HSE06 at r²SCAN's lattice gives interstitial N neighboring Hf-site Sn in monoclinic HfO2 (charge state +2, C1 symmetry) an interatomic distance d_N–O from the defect N, averaged over 2 adjacent O atoms of 1.347 angstrom.

PBEsol at r²SCAN's lattice predicts that interstitial N in monoclinic ZrO2 in P2_1/c (charge state +1, C1 symmetry) has an interatomic distance d_N–O from the defect N, averaged over 2 adjacent O atoms of 1.471 angstrom.

PBEsol at r²SCAN's lattice predicts that N on O's site next to a vacancy of In in InGaZnO4 in P2/m (Ga and Zn ordered in rows, charge +2, C1 symmetry) has an interatomic distance d_N–O from the defect N, averaged over 2 adjacent O atoms of 1.269 angstrom.

r²SCAN predicts that interstitial N in c-In2O3 (charge state +3, C2 symmetry) has an interatomic distance d_N–O from the defect N, averaged over 2 adjacent O atoms of 1.268 angstrom and a net integrated spin magnetization of 0 μB.